Computed values

| Crystal | Symmetry | Case | Method | Remark | Substitutional energy [eV] |
|---|---|---|---|---|---|
| monoclinic HfNb3CN2 | C2, no. 5 | Sb incorporated on the Nb sublattice (site 3 of 3), 1 out of 15 | DFT-PBEsol | - | 4.48 |
| monoclinic Ba2GeSe4 | P21/m, no. 11 | Te incorporated on the Se sublattice (site 2 of 3), 1 out of 16 | DFT-r2SCAN | - | 0.56 |
| tetragonal LaMn2BSi2 | P4/mmm, no. 123 | Ga incorporated on the Si sublattice, 1 out of 8 | DFT-HSE06 | doubtful: it includes the strain energy of another functional's geometry | 0.09 |
| cubic Cs2PoI6 | Fm-3m, no. 225 | Bi incorporated on the Po sublattice, 1 out of 4 | DFT (LDA) | doubtful: it includes the strain energy of another functional's geometry | -0.15 |
| cubic titanium(IV) sulfide | - | Lu incorporated on the Ti sublattice, 1 out of 16 | PET-OMAD-S+D3(BJ) (machine-learned potential) | - | 0.17 |
| Chevrel-phase Mo3Te4 | - | S incorporated on the Te sublattice (3-fold site), 1 out of 16 | DFT-r2SCAN | - | -0.71 |
| orthorhombic silicon dioxide (SiO2) | Cmc21, no. 36 | N incorporated on the O sublattice (site 2 of 5), 1 out of 16 | vdW-DF-C09 | doubtful: it includes the strain energy of another functional's geometry | 4.81 |
| Zr6CuGa2 | P31m | Ge substituting for Ga, 1 in 12 | DFT-HSE06 | doubtful: the cells may differ in a second way, such as a distortion that only some of them made, so their differences needn't come from the stated change | -0.80 |
| A15 Cr3Ge | - | Co incorporated on the Ge sublattice, 1 out of 8 | DFT (LDA) | doubtful: it includes the strain energy of another functional's geometry | 0.92 |
| cubic TiCu2Al | Fm-3m, no. 225 | Ge incorporated on the Al sublattice, 1 out of 8 | DFT-HSE06 | - | 0.74 |
| Rb2CdPb | Cmcm | Sb substituting for Pb, 1 in 8 | DFT-HSE06 | doubtful | -0.73 |
| Mn5Si3-type Y5Si3 | - | Li incorporated on the Si sublattice, 1 out of 12 | DFT-PBEsol | - | 2.89 |